compound & space group & theory & remark & result \\
\hline
CaAg3F6 & Cmmm & r2SCAN meta-GGA & - & Ag–F nearest-neighbor distance 2.09 Å; Ca–F nearest-neighbor distance 2.31 Å \\
ZrRh$_{2}$Si$_{2}$ & I4/mmm & r2SCAN meta-GGA & metallic, and in good metals electrons carry most of the heat & K/μ 1.96; longitudinal speed of sound 6.65 km/s; transverse sound velocity 3.67 km/s; average elastic wave velocity v$_{m}$ 4.09 km/s; T$_{Debye}$ 491 K; minimum phonon thermal conductivity 1.3 W/mK \\
Sc$_{3}$CoGa$_{3}$Sn$_{2}$ & P-62m & r2SCAN meta-GGA & - & enthalpy of formation -0.5 eV atom⁻¹ \\
AsTeSe4 & C2/m & r2SCAN+rVV10 & - & bare plasma frequency ω$_{pl}$ 3.34 eV; rms band velocity at the Fermi level 4.93 ×10⁵ m/s; figure of merit ρ$_{0λ}$ 22.5 ×10⁻¹⁶ Ω m²; minimum plasma frequency 2.94 eV; maximum plasma frequency 3.56 eV; ρλ product along the best axis 20.0 ×10⁻¹⁶ Ω m² \\
ScRhPtIn & I-4m2 & r2SCAN meta-GGA & - & energy width ΔE of the hyperbolic window 0.00 eV; mean ε2 over 800–2500 nm (interband only, no Drude term) 23 \\
Ti2V2Al & C2/m & r2SCAN meta-GGA & - & bare plasma frequency ω$_{pl}$ 2.28 eV; rms band velocity at the Fermi level 2.47 ×10⁵ m/s; figure of merit ρ$_{0λ}$ 24.7 ×10⁻¹⁶ Ω m²; minimum plasma frequency 1.81 eV; maximum plasma frequency 2.68 eV; ρλ product along the best axis 18.4 ×10⁻¹⁶ Ω m² \\
AgAuTeSe$_{3}$ & P2$_{1}$/m & r2SCAN+rVV10 & - & average partial charge on silver by Bader partitioning 0.27 e; average partial charge on gold by Bader partitioning -0.07 e; average partial charge on tellurium by Bader partitioning 0.13 e; average partial charge on selenium by Bader partitioning -0.11 e \\
Tl$_{2}$U$_{2}$SnSe$_{6}$ & C2/m & r2SCAN+rVV10 & - & enthalpy of formation -1.0 eV atom⁻¹ \\
CuZnCr$_{4}$Te$_{8}$ & F-43m & r2SCAN+rVV10 & - & main component V$_{zz}$ of the EFG tensor at Cu 0.00 ×10²¹ V/m²; main component V$_{zz}$ of the EFG tensor at Zn 0.00 ×10²¹ V/m²; main component V$_{zz}$ of the EFG tensor at Cr -0.59 ×10²¹ V/m²; asymmetry parameter of the electric field gradient at Cr 0.00; Cr quadrupolar coupling magnitude 2.13 MHz; position of the highest-frequency peak in the chromium NQR spectrum 1.06 MHz \\
KAm$_{2}$Cl$_{8}$ & P-1 & r2SCAN+rVV10 & - & enthalpy of formation -2.2 eV atom⁻¹ \\
Sc$_{2}$PtGa & P2$_{1}$/m & r2SCAN meta-GGA & - & ε″ (interband, 0.5 eV) 33; ε″ (interband, 0.75 eV) 32; ε″ (interband, 1 eV) 34; ε″ (interband, 1.25 eV) 31; ε″ (interband, 1.5 eV) 28; ε″ (interband, 2 eV) 17 \\
CaHf$_{2}$P$_{3}$ & P-3m1 & r2SCAN meta-GGA & - & bare plasma frequency ω$_{pl}$ 3.91 eV; rms band velocity at the Fermi level 7.20 ×10⁵ m/s; figure of merit ρ$_{0λ}$ 23.5 ×10⁻¹⁶ Ω m²; minimum plasma frequency 2.23 eV; maximum plasma frequency 4.52 eV; ρλ product along the best axis 17.6 ×10⁻¹⁶ Ω m² \\
LiNiAcF$_{6}$ & P312 & r2SCAN+U & - & hole effective mass in the ab plane 31 m_0; hole effective mass along c 12 m_0 \\
SrCuNpS3 & Cmcm & r2SCAN meta-GGA & - & Cu quadrupolar coupling magnitude 6.90 MHz; position of the highest-frequency peak in the copper NQR spectrum 3.87 MHz \\
BaPdP & P2$_{1}$/c & r2SCAN+rVV10 & - & enthalpy of formation -1.1 eV atom⁻¹ \\
OsHCl$_{6}$ & P-1 & r2SCAN+rVV10 & - & enthalpy of formation -0.6 eV atom⁻¹ \\
PaTe2Br2 & C2/m & r2SCAN+rVV10 & - & net magnetization 0.0 μ_B/atom \\
Sb$_{2}$AsSe$_{2}$ & C2/m & r2SCAN+rVV10 & - & G 19.5 GPa; Young modulus 48.7 GPa; Poisson's ratio 0.25; density 5.95 g/cm³; bulk modulus 30.0 GPa; universal anisotropic index 2.5 \\
ordered CsNa$_{0.5}$Li$_{0.5}$Te & Ibam & r2SCAN+rVV10 & - & cell volume per atom 37 Å3/atom \\
Co(VO)$_{2}$(PO$_{4}$)$_{2}$ & P2$_{1}$/c & r2SCAN+U & - & effective mass of electrons 19.00 m_0 \\
Zr$_{4}$Bi$_{3}$ & I-43d & r2SCAN meta-GGA & - & G 52.3 GPa; Young modulus 133 GPa; Poisson's ratio 0.27; density 9.59 g/cm³; bulk modulus 97.8 GPa; universal anisotropic index 0.40 \\
GaMo3S6 & Imm2 & r2SCAN meta-GGA & - & formation energy relative to the convex hull 29 meV/atom; cohesive energy E$_{c}$ 4.63 eV atom⁻¹; density 5.06 g/cm³ \\
PtAu6Zn10 & P-31m & r2SCAN meta-GGA & - & bare intraband plasma frequency ħω_p 5.93 eV; lowest bare plasma energy over all polarisations 5.46 eV; plasmonic quality factor −ε$_{1}$/ε$_{2}$ at 633 nm 1.0; solar-weighted absorptance of an optically thick sample 23 %; T$_{vis}$ of a 10 nm film 22 %; energy width ΔE of the hyperbolic window 0.00 eV \\
Ba2Pd3PtSb4 & P-4m2 & r2SCAN meta-GGA & - & D(E$_{F}$) with spin-orbit interaction 0.51 per eV per atom \\
Ir$_{2}$ZnSn$_{2}$ & Immm & r2SCAN meta-GGA & - & mean Ir Bader volume 20.6 Å^3; mean Zn Bader volume 12.0 Å^3; mean Sn Bader volume 17.6 Å^3 \\
Mn$_{3}$FeCo$_{4}$ & P4/mmm & r2SCAN meta-GGA & - & magnetisation μ$_{0M}$ 2.17 T; spin polarisation at the Fermi level 79 % \\
MgAu2Zn5 & Immm & r2SCAN meta-GGA & - & mean Mg Bader volume 6.8 Å^3; mean Au Bader volume 26.0 Å^3; mean Zn Bader volume 15.5 Å^3 \\
Sr$_{2}$ZnGe$_{3}$ & Fmmm & r2SCAN meta-GGA & - & bare plasma frequency ω$_{pl}$ 3.62 eV; rms band velocity at the Fermi level 5.78 ×10⁵ m/s; figure of merit ρ$_{0λ}$ 23.7 ×10⁻¹⁶ Ω m²; minimum plasma frequency 1.81 eV; maximum plasma frequency 4.57 eV; ρλ product along the best axis 15.8 ×10⁻¹⁶ Ω m² \\
K$_{3}$Bi$_{2}$NpS$_{6}$ & C2/m & r2SCAN+rVV10 & - & Np spin moment magnitude (with SOC) 3.50 Bohr magnetons \\
MgPd$_{4}$PtAs & P4/mmm & r2SCAN meta-GGA & - & main component V$_{zz}$ of the EFG tensor at Mg 0.15 ×10²¹ V/m²; asymmetry parameter of the electric field gradient at Mg 0.00; Mg quadrupolar coupling magnitude 0.700 MHz; position of the highest-frequency peak in the magnesium NQR spectrum 0.210 MHz; main component V$_{zz}$ of the EFG tensor at As 2.46 ×10²¹ V/m²; asymmetry parameter of the electric field gradient at As 0.00 \\
Zr$_{2}$NiAl$_{3}$ & P6$_{3}$/mmc & r2SCAN meta-GGA & - & n(Zr 4d) per atom summed over filled states 3.1; DOS-weighted average of E − E$_{F}$ over occupied Zr 4d states -1.72 eV; n(Ni 3d) per atom summed over filled states 8.8; DOS-weighted average of E − E$_{F}$ over occupied Ni 3d states -1.99 eV; n(Al 3p) per atom summed over filled states 2.4; DOS-weighted average of E − E$_{F}$ over occupied Al 3p states -3.21 eV \\
Ba$_{2}$AuGa$_{2}$ & C2/c & r2SCAN meta-GGA & - & B$_{0}$ 40 GPa \\